[HSE06] theta-Al2O3 (C2/m), vacant aluminum site (VAl), on Al bonded to 4 O at 1.77 Å on average, magnetization 1 μB per cell at charge -2 and 0 μB per cell at charge -3 (remark: an unsure charge correction; from an extrapolated curve; such barriers missed their lab check, and real ones can be far lower): classical hole trapping barrier from configuration-coordinate potential energy curves, defect charge -3 before capture = 0.28 eV
[HISS] α-quartz GeO2 (P3121), Mg on Ge's site, net spin 1 μB at charge -1 and 0 μB at charge -2 (remark: the carrier changes its orbital on the way; such barriers missed their lab check, and real ones can be far lower): classical electron-capture energy barrier from the crossing of the configuration-coordinate curves, initial charge -1 = 0.51 eV, Marcus barrier height for electron trapping at the defect with charge -1 = 0.66 eV, activation barrier for capture of a hole at charge -2, Marcus model = 0.84 eV
[HISS] wurtzite AlN, phosphorus-for-aluminum substitution (PAl), spin magnetic moments of 1 and 0 μB in charge states -3 and -4, respectively (remark: one charge is never the lowest (negative U); an unsure charge correction; such barriers missed their lab check, and real ones can be far lower): classical electron-capture energy barrier from the crossing of the configuration-coordinate curves, initial charge -3 = 0.03 eV, Marcus barrier height for electron trapping at the defect with charge -3 = 0.02 eV
[DD-r2SCAN] HfZrO4 (Pc), vacancy-hydrogen pair (Va(O)–H(i)), 2Hf+1Zr-coordinated O site (mean 2.11 Å), net spin polarization 0 μB in the +3 charge state and 1 μB in the +2 charge state (remark: one charge is never the lowest (negative U); the pair isn't bound at some charges; from an extrapolated curve; such barriers missed their lab check, and real ones can be far lower): classical electron-capture energy barrier from the crossing of the configuration-coordinate curves, initial charge +3 = 0.26 eV
[HISS] β-Ga2O3, hydrogen-oxygen pair (H(i)–O(i)), μ_tot(q = 0) = 1 μB, μ_tot(q = -1) = 0 μB, q = -1 in a metastable atomic configuration (remark: one charge is never the lowest (negative U); such barriers missed their lab check, and real ones can be far lower): classical electron-capture energy barrier from the crossing of the configuration-coordinate curves, initial charge 0 = 0.00 eV, Marcus barrier height for electron trapping at the defect with charge 0 = 0.00 eV
[DD-r2SCAN] monoclinic ZrO2 (P21/c), Ag on Zr's site, net spin 0 μB at charge -1 and 1 μB at charge -2 (remark: the host also self-traps holes; such barriers missed their lab check, and real ones can be far lower): classical hole trapping barrier from configuration-coordinate potential energy curves, defect charge -2 before capture = 0.38 eV, activation barrier for capture of a hole at charge -2, Marcus model = 0.25 eV
[r2SCAN] monoclinic HfO2 (P21/c), sulfur-vacancy pair (SO–VO), 3-fold Hf-coordinated O site (mean distance 2.08 Å) and 3-fold Hf-coordinated O site (mean distance 2.08 Å), total magnetic moment 1 μB for q = +3 and 0 μB for q = +2, metastable configuration for q = +3 (remark: it has rearranged away from the named sites; one charge is never the lowest (negative U); the host also self-traps holes; such barriers missed their lab check, and real ones can be far lower): classical hole trapping barrier from configuration-coordinate potential energy curves, defect charge +2 before capture = 0.18 eV
[r2SCAN] hexagonal GaN, iron-vacancy pair (FeGa–VN), μ_tot(q = +3) = 5 μB, μ_tot(q = +2) = 4 μB, q = +2 in a metastable atomic configuration (remark: one charge would lose its carrier to a band; such barriers missed their lab check, and real ones can be far lower): classical hole trapping barrier from configuration-coordinate potential energy curves, defect charge +2 before capture = 0.46 eV
[r2SCAN] 4H-SiC, aluminum-silicon pair (AlSi–SiC), on the quasi-cubic site of C and the quasi-cubic site of Si, net spin 1 μB at charge 0 and 0 μB at charge -1 (remark: the pair isn't bound at some charges; from an extrapolated curve; such barriers missed their lab check, and real ones can be far lower): classical hole trapping barrier from configuration-coordinate potential energy curves, defect charge -1 before capture = 0.47 eV
[DD-r2SCAN] diamond cubic Si (Fd-3m), Sn on Si's site next to interstitial F, net spin 1 μB at charge 0 and 0 μB at charge -1, in a metastable form at charge 0 (remark: one charge is never the lowest (negative U); from an extrapolated curve; such barriers missed their lab check, and real ones can be far lower): classical electron-capture energy barrier from the crossing of the configuration-coordinate curves, initial charge 0 = 0.78 eV, classical hole trapping barrier from configuration-coordinate potential energy curves, defect charge -1 before capture = 0.05 eV
[r2SCAN] wurtzite ZnO, gallium-vacancy pair (GaZn–VZn), spin magnetic moments of 1 and 0 μB in charge states 0 and -1, respectively (remark: from an extrapolated curve; such barriers missed their lab check, and real ones can be far lower): classical hole trapping barrier from configuration-coordinate potential energy curves, defect charge -1 before capture = 0.00 eV
[HSE06] β-Si3N4 (P63/m), Al on Si's site next to interstitial H, net spin 1 μB at charge -1 and 0 μB at charge -2 (remark: one charge is never the lowest (negative U); it has rearranged away from the named sites; the pair isn't bound at some charges; one vibration describes it poorly; such barriers missed their lab check, and real ones can be far lower): classical electron-capture energy barrier from the crossing of the configuration-coordinate curves, initial charge -1 = 0.50 eV, Marcus barrier height for electron trapping at the defect with charge -1 = 0.07 eV, activation barrier for capture of a hole at charge -2, Marcus model = 0.21 eV